Compound & Symmetry & System & Method & Remark & Result \\
\hline
SrAg2Ge2 & I4/mmm & - & DFT (PBEsol) & - & electronic density of states near the Fermi level (within about 0.2 eV) 0.303 states/eV per atom; ħω_p (directional average) 5.486 eV; unscreened plasma energy in the basal plane 4.918 eV; intraband plasma frequency ωp (E ∥ c) 6.475 eV; directionally averaged resistivity–mean free path product 14.57 10⁻¹⁶ Ω m²; in-plane ρ0 × λ (⊥ c) 17.74 10⁻¹⁶ Ω m² \\
KCo₂P₂ & I4/mmm & - & r2SCAN meta-GGA & - & electronic density of states near the Fermi level (within about 0.2 eV) 0.415 states/eV per atom \\
Ta₂TiC₃ & I4/mmm & - & r2SCAN meta-GGA & - & electronic density of states near the Fermi level (within about 0.2 eV) 0.303 states/eV per atom; arithmetic mean of the Voigt and Reuss shear moduli 226.8 GPa; Young's modulus (Voigt–Reuss–Hill average) 547.8 GPa; C11 608.1 GPa; C12 205.1 GPa; C13 138.2 GPa \\
TaNb4 & R-3m & - & OFR2 & - & electronic density of states near the Fermi level (within about 0.2 eV) 1.421 states/eV per atom \\
ZrRh2Ag & P4/mmm & - & TM & - & electronic density of states near the Fermi level (within about 0.2 eV) 0.902 states/eV per atom; average band velocity magnitude at EF 2.930 10⁵ m/s \\
ScLa & P3̄m1 & - & r2SCAN+SOC & - & electronic density of states near the Fermi level (within about 0.2 eV) 1.502 states/eV per atom; average band velocity magnitude at EF 2.132 10⁵ m/s \\
ordered Sr₁.₅Ca₀.₅Mg & P4/mmm & lattice parameters set to Ba₃CaMg₂ values & DFT (PBEsol) & - & electronic density of states near the Fermi level (within about 0.2 eV) 1.022 states/eV per atom; ħω_p (directional average) 3.352 eV; unscreened plasma energy in the basal plane 3.528 eV; directionally averaged resistivity–mean free path product 19.56 10⁻¹⁶ Ω m²; in-plane ρ0 × λ (⊥ c) 18.20 10⁻¹⁶ Ω m²; (ρλ)_c 22.99 10⁻¹⁶ Ω m² \\
TaNiGe & P6₃mc & - & WC & - & electronic density of states near the Fermi level (within about 0.2 eV) 0.477 states/eV per atom \\
Mg₃Ca & Pm3̄m & lattice parameters set to Mg₃Y values & DFT (PBEsol) & - & electronic density of states near the Fermi level (within about 0.2 eV) 0.627 states/eV per atom \\
TiAu₄ & I4/m & +2.4% (110) biaxial strain, out-of-plane dimension fixed & r2SCAN+D3(BJ)-ATM & doubtful: the average over energy may be far from the value at the Fermi level itself, and can even change the other way & electronic density of states near the Fermi level (within about 0.2 eV) 0.661 states/eV per atom \\
CaAgCu₄ & F4̄3m & - & MS2 & - & electronic density of states near the Fermi level (within about 0.2 eV) 0.467 states/eV per atom \\
TiTa₂W₃ & P4/mmm & - & optPBE-vdW & - & electronic density of states near the Fermi level (within about 0.2 eV) 1.095 states/eV per atom \\
Heusler MnFe₂Si & - & biaxially strained by -1.6% in the (110) plane & MVS & - & electronic density of states near the Fermi level (within about 0.2 eV) 0.918 states/eV per atom; average band velocity magnitude at EF 3.116 10⁵ m/s; spin polarization around the Fermi energy -33.33 %; largest local spin magnetic moment μ_spin 2.544 μB \\
RuPtO₄ & Cmmm & biaxially strained by -1.2% in the (001) plane & DFT (PBEsol) & - & electronic density of states near the Fermi level (within about 0.2 eV) 0.630 states/eV per atom; energy difference ΔE with respect to the unstrained lattice 3.836 meV/atom; average in-plane normal stress (+ tensile, − compressive) -4.897 GPa \\
Pt6Zn2N & P4/mmm & on the lattice of Ni6Zn2N & HSE06 hybrid DFT & - & electronic density of states near the Fermi level (within about 0.2 eV) 0.226 states/eV per atom \\
ScMgAl & Imma & - & HSE06 hybrid DFT & - & electronic density of states near the Fermi level (within about 0.2 eV) 0.635 states/eV per atom; arithmetic mean of the Voigt and Reuss shear moduli 47.61 GPa; Young's modulus (Voigt–Reuss–Hill average) 115.7 GPa; Poisson's ratio from the Hill-averaged bulk and shear moduli 0.215; longitudinal wave speed cL in a polycrystal 7.081 km/s; speed of sound (shear waves, polycrystal) 4.268 km/s \\